{"compound": "a-Ga-Zn-O (cation ratio Ga:Zn = 5:1)", "system": "Ga atom (neighbours O at 1.87, 1.93, 1.98 and 2.10 Å; H at 1.54 Å; nearest metal Ga at 2.89 Å; 1.54 Å from the defect) at an O vacancy holding one H (charge -1; as H on metal; the missing O was bonded to 3 Ga; nearest metals Ga at 1.6 Å, Ga at 1.7 Å, Ga at 2.2 Å, Ga at 3.2 Å and Ga at 3.3 Å)", "method": "DFT-r2SCAN", "remark": "such values missed their lab check; a learned potential made the glass; metals trap two of the electrons", "quadrupole coupling C_Q of ⁷¹Ga [MHz]": -26.3, "field-gradient asymmetry η": 0.30}
{"compound": "intermetallic Ru₂Al₃", "space_group": "I4/mmm", "system": "iridium-for-ruthenium substitution (Ir_Ru), chemical potentials bounded by the elemental phases or spontaneous vacancy formation, competing compounds not considered", "method": "optB86b-vdW on r2SCAN geometries", "remark": "not checked against measurements", "solution energy (Ru-rich, Ir from bulk Ir) [eV]": -0.69, "solution energy (Al-rich, Ir from bulk Ir) [eV]": -2.36}
{"compound": "Si•(Si₂Ge) dangling bond near the HfO₂/SiO₂/Si₀.₇₅Ge₀.₂₅(001) interface with the Si₀.₇₅Ge₀.₂₅ held to the Si in-plane lattice", "system": "0.4 Å into the Si0.75Ge0.25 from interface 1, the upper (001) face of Si0.75Ge0.25 against SiO2, total charge 0, reaction: Si-H + H2O → Si-OH + H2", "method": "DFT-r2SCAN", "remark": "one path at one site in one model; more than one step, with one saddle converged; the products have a lower arrangement; only H's modes are counted; not checked against measurements", "zero-point correction to the forward barrier (with hydrogen) [eV]": -0.141, "zero-point correction to the forward barrier (with deuterium) [eV]": -0.100, "zero-point correction to the reverse barrier (with hydrogen) [eV]": -0.036, "zero-point correction to the reverse barrier (with deuterium) [eV]": -0.026, "zero-point correction to the reaction energy (with hydrogen) [eV]": -0.105, "zero-point correction to the reaction energy (with deuterium) [eV]": -0.074}
{"compound": "low-density non-crystalline InGaZnO₄ (mass density 4.75 g/cm³)", "system": "O atom (neighbours Zn at 1.84 Å (which has 3 O), Zn at 1.85 Å (4 O), Zn at 1.96 Å (4 O)), sample 6, generated by quenching, no defect introduced, smeared by 1 eV, energy axis anchored to the peak position measured for ZnO", "method": "r2SCAN with a full core hole", "remark": "such values missed their lab check; a learned potential made the glass", "onset of the O K-edge absorption (where the cross-section reaches 0.25 Mb) [eV]": 531.65, "centroid of the O K-edge absorption (over 528 to 548 eV) [eV]": 538.70, "peak energy of the O K-edge absorption (1st of 2 peaks) [eV]": 533.6, "peak energy of the O K-edge absorption (2nd of 2 peaks) [eV]": 539.2}
{"compound": "perovskite-type BaZrO₃ with 2 N and 1 vacancy, both on the O sublattice, per 8 formula units", "system": "lowest-energy configuration found, zero stress, space group P1, pseudocubic axes a ≤ b ≤ c, single-domain response at 0 K and constant strain", "method": "DFT (LDA)", "remark": "the same calculation in r2SCAN+rVV10 missed its lab check; functionals disagree on whether it's polar; the cell is polar, so this may be a frozen ferroelectric's response", "mean static permittivity": 41.8, "static permittivity along a": 41.4, "static permittivity along b": 41.0, "static permittivity along c": 43.0}
{"compound": "Mo", "space_group": "Im3̄m", "system": "H_i–H_i defect pair, supercell of 108 sites, d(H–H) = 1.87 Å, 2 host neighbors in common, CN(H–Mo) = 4 each", "method": "DFT-r2SCAN", "remark": "not checked against measurements", "binding energy (positive if they attract) [eV]": -0.118}
{"compound": "amorphous indium gallium zinc oxide with an atomic ratio of In:Ga:Zn = 1:3:2", "system": "O atom (bonded to 2 Ga and 1 Zn at 1.81 to 1.94 Å), quenched sample no. 8, free of defects", "method": "DFT-r2SCAN", "remark": "such values missed their lab check; a learned potential made the glass", "quadrupole coupling C_Q of ¹⁷O [MHz]": 5.66, "field-gradient asymmetry η": 0.67}
{"compound": "zirconium ad-atom on a free-standing single sheet of hexagonal BN", "method": "r2SCAN+rVV10", "remark": "not checked against measurements", "binding energy of the free neutral atom to the sheet (positive if bound) [eV]": 1.02}
{"compound": "sapphire (Al₂O₃)", "system": "vacancy–carbon defect pair (Va_Al–C_Al), charge +2, spin 2, about C1 symmetry, nucleus: O with 4 Al at 1.87 to 2.00 Å, 9.22 Å from the atom with the most spin", "method": "DFT-HSE06", "remark": "the ground state is unsure", "isotropic ¹⁷O hyperfine coupling a [MHz]": -7.36, "axial ¹⁷O hyperfine coupling b (A∥ = a + 2b) [MHz]": -6.33, "quadrupole coupling eQVzz/h of ¹⁷O [MHz]": 3.24, "field-gradient asymmetry η": 0.69, "net spin on the atom (in its Voronoi cell) [electrons]": 0.146, "net s spin on the atom (in its PAW sphere) [electrons]": 0.005}
{"compound": "clean hexagonal La₂O₃(0001)", "system": "F atom (bonded to 3 La of the surface) of reacted SF6 (split into F4S (on La) and 2 × F (on La)), coverage 0.83 × 10¹⁴ cm⁻²", "method": "r2SCAN on r2SCAN+rVV10 geometries", "remark": "other products may be lower", "Bader charge of F (ground state) [e]": -0.81}
{"compound": "CH₃O adsorbed on a Ru(101̄5) slab already carrying 2.4 Me-amd per nm²", "system": "1.69 nm² cell, Me-amd: N,N'-dimethylacetamidinate", "method": "optB88-vdW//rev-vdW-DF2", "remark": "the same calculation in rev-vdW-DF2 missed its lab check on clean surfaces; the clean surface's cell may differ in width", "change in adsorption energy from the clean surface (positive if weaker) [eV]": 0.66}
{"compound": "Ta(110) (clean surface)", "system": "C atom (in C2H5Al; bonded to 3 H and Al) of reacted AlMe2Cl (split into C2H5Al (on Ta), H (on Ta) and Cl (on Ta)), coverage 0.81 × 10¹⁴ cm⁻²", "method": "RPBE ΔSCF on r2SCAN+rVV10 geometries", "remark": "its lab check passed, but had no case like this; other products may be lower; a charge-transfer final state, so the main line may lie higher", "core-level C 1s binding energy (from the Fermi level, calibrated to one measured line) [eV]": 283.63}